DFT results

- beta-Ga2O3 (C2/m), Pt on Ga's site: r2SCAN, against HSE06's band edges position of the defect's donor level below E_CBM 1.24 eV, ionization energy of the deepest defect level, measured from the nearer band edge 1.24 eV
- Ge2N3H (Cmc21): r2SCAN+rVV10 crystal density 4.58 g cm⁻³, decomposition energy ΔEd (compound minus competing phases) -3 meV per atom, energy of cohesion 4.37 eV per atom
- Cs5AsS4Cl2 (Amm2): HSEsol calculated minimum direct band gap 3.43 eV, calculated fundamental gap including spin–orbit effects 3.40 eV, crystal density 3.35 g cm⁻³, decomposition energy ΔEd (compound minus competing phases) 53 meV per atom
- Y3CoO6 (Cmc21): r2SCANh calculated band gap 2.52 eV
- MoAl2 (Fddd), (011) slab: r²SCAN surface formation energy 1.87 J/m2
- SrTiGeO5 (P21/c): HSE06 calculated band gap 4.59 eV
- Y2BiO2 (I4/mmm), face: (0 0 1): r2SCAN+rVV10 surface energy γ of the (001) face with its energetically favored termination 1.08 J/m2, WF of the (001) termination with the lowest surface energy 4.94 eV
- InGeSe (R-3m), (0001) slab: r²SCAN surface formation energy 0.03 J/m2